First-principles data

r²SCAN+rVV10 predicts that a bilayer of GaSe-type In2SSe (S-In-In-Se from the bottom) on InSe with its upper layer shifted 5/6 of the cell's long diagonal from AbbA AccA stacking (sites lettered from the bottom, anions in capitals, strained to a common lattice, AbbA BaaB is at 1/3) (remark: not checked against measurements) has an energy relative to AbbA BaaB stacking of 58.25 meV per unit cell, an interlayer spacing between the facing atomic planes of 3.503 Å and an electrostatic potential step (vacuum above minus below) of 173.5 mV.